FeGeAl in I4mm, No. 107 was studied in WC, where its magnetic moment equals 0.33 μB per atom.

Sb3Se4 in P63/m was studied in PET-OMat-S (machine-learned potential) (remark: without LO-TO splitting), where its highest zone-center phonon equals 186 cm⁻¹.

BaFe2Ga5 in Immm, No. 71 was studied in DFT-r2SCAN, where its density equals 6.472 g/cm³, its mean distance to the nearest neighbour equals 2.576 Å, its lattice constant a equals 4.110 Å, its lattice constant b equals 7.129 Å, its lattice constant c equals 10.47 Å and its mean distance from the Fe site to its 7 nearest neighbours equals 2.500 Å.

Ca2SnS2Se2 in I4/mmm was studied in PBEsol+SOC, where its density of states within about 0.2 eV of the Fermi level equals 0.382 states/eV per atom.

Sn4GeSiC2 in Pm, No. 6 ([100] axis strained by +4.5%, remaining dimensions unchanged) was studied in DFT-r2SCAN, where its density of states within about 0.2 eV of the Fermi level equals 0.216 states/eV per atom, its energy relative to the unstrained cell equals 19.83 meV/atom and its uniaxial stress, positive in tension equals 6.021 GPa.

In6P4AsSb in P3m1, No. 156 (at p = 1.5 GPa) was studied in DFT-r2SCAN, where its lattice constant a equals 4.228 Å, its lattice constant c equals 20.96 Å, its density equals 5.167 g/cm³, its mean distance to the nearest neighbour equals 2.576 Å, its shortest distance from In to its first shell of neighbours equals 2.547 Å and its longest distance from In to its first shell of neighbours equals 2.808 Å.

PtNi2Ga in I-4m2, No. 119 (at p = 2.5 GPa) was studied in DFT-r2SCAN, where its density of states within about 0.2 eV of the Fermi level equals 1.234 states/eV per atom and its mean Fermi velocity equals 2.230 10⁵ m/s.

CaLa2O4 in Fd-3m was studied in DFT-HSE06, where its density equals 4.881 g/cm³, its mean distance to the nearest neighbour equals 2.389 Å, its lattice constant a equals 10.13 Å and its mean distance from the La site to its 6 nearest neighbours equals 2.434 Å.